First-principles data

Task: estimate the LDA+U result for hexagonal InFeO3.
Answer: twist of the spin spiral, by the generalised Bloch theorem 718 ° per nm

Task: estimate the LDA+U result for LiNiOF (Pmmn).
Answer: twist of the spin spiral, by the generalised Bloch theorem 0 ° per nm

Q: What does LDA+U give for Mg11Ni2Mn7Ge10O40 (R-3m)?
A: The twist of the spin spiral, by the generalised Bloch theorem is 387 ° per nm.

Q: What does LDA+U give for gallium ferrite (C2/m)?
A: The twist of the spin spiral, by the generalised Bloch theorem is 320 ° per nm.